- Ba2Be2ZrO6 (C2/m, #12): DFT (r2SCAN) energy of formation -3.21 eV/atom
- ordered SbTe0.5Se2.5 (Cmcm, #63): r2SCAN+rVV10 energy of formation -0.06 eV/atom